According to HSE06, S on C's site next to a vacancy of C in 4H-SiC in P63mc (4H polytype, charge +1, spin 1/2, on the hexagonal site of C and the quasi-cubic site of C, about Cs symmetry, nucleus: Si with 2 C at 2.01 Å, 1 Si at 2.33 Å and 1 S at 2.44 Å, 2.66 Å from the atom with the most spin) (remark: the isotropic part lacks core polarization) has an isotropic ²⁹Si hyperfine coupling a of 63.3 MHz and an axial ²⁹Si hyperfine coupling b (A∥ = a + 2b) of -7.58 MHz.